First-principles data

Within HSE06 on r2SCAN geometries, an O atom (neighbours Ga at 1.78 Å (which has 2 O), Zn at 1.94 Å (4 O), Zn at 1.96 Å (4 O); 2.9 Å from the defect) at an O vacancy holding one H (charge 0; as H on metal; the missing O was bonded to 2 Ga and 1 Zn; nearest metals Ga at 1.7 Å, Ga at 1.8 Å, Zn at 3.1 Å, Zn at 3.4 Å and In at 3.8 Å) in low-density amorphous InGaZnO4 (5.24 g/cm³) (remark: not checked against measurements; a learned potential made the glass; this form is never the stable one in HSE06) is found to have an isotropic component of the ¹⁷O hyperfine tensor of -24.7 MHz, a smallest-magnitude principal value of the ¹⁷O hyperfine tensor of -11.1 MHz, a ¹⁷O HFC tensor principal value of intermediate magnitude of -11.5 MHz and a ¹⁷O hyperfine coupling Azz (largest-magnitude principal value) of -51.4 MHz.